First-principles data

cubic Mo$_{2}$Ti in Fd-3m, #227 was studied in OFR2, where its mean atomic volume equals 16.6 Å³ per atom.

tetragonal Sr$_{2}$AlNbO$_{6}$ (strontium aluminum niobate) in I4/m, #87 was studied in DFT (PBEsol), where its softest optical mode frequency at q = 0 (negative if unstable) equals 17.92 cm-1, its average ε$_{∞}$ equals 4.640, its directionally averaged long-wavelength refractive index equals 2.154 and its birefringence (n$_{e}$ − n$_{o}$) equals 0.003.

In3BN2P2 in P-4m2 was studied in MACE-MPA-0 (machine-learned potential) (remark: without LO-TO splitting), where its highest phonon wavenumber at q = 0 (without LO–TO splitting) equals 470 cm-1.

tetragonal Ag$_{2}$Si$_{4}$TiZr in P4mm, #99 was studied in DFT (PBEsol), where its E$_{form}$ equals -0.39 eV per atom.

Within BEEF-vdW, monoclinic Ag$_{2}$HgS$_{3}$SeSn in Cm, #8 is found to have a mean atomic volume of 27.1 Å³ per atom.

Within DSH, orthorhombic IF$_{3}$ (iodine trifluoride) in Cmc2$_{1}$, #36 (remark: doubtful: the cell's symmetry or starting geometry may have kept it from a lower structure) is found to have a computed smallest direct gap of 5.117 eV.

trigonal CCl$_{2}$La$_{2}$ in P-3m1, #164 was studied in r2SCAN+D3(BJ), where its bulk modulus equals 34 GPa.

trigonal SSeV in P3m1, #156 was studied in r2SCAN+D3(BJ), where its mean atomic volume equals 18.8 Å³ per atom.

Within PET-OMat-S (machine-learned potential), trigonal CaLaPd$_{2}$Sb$_{2}$ in P-3m1, #164 is found to have a softest optical mode frequency at q = 0 (negative if unstable) of 39.18 cm-1.

KLaPbF6 in P3 was studied in r2SCAN meta-GGA (remark: without LO-TO splitting), where its highest phonon wavenumber at q = 0 (without LO–TO splitting) equals 399 cm-1.

cubic BNbO$_{4}$ in F-43m, #216 was studied in SOGGA11 (remark: doubtful), where its hole effective mass (harmonic mean over directions) equals 2.436 m_0.

Within PET-OMAD-S (machine-learned potential), rhombohedral NiPtSi$_{4}$ in R-3m, #166 is found to have a mean atomic volume of 14.5 Å³ per atom.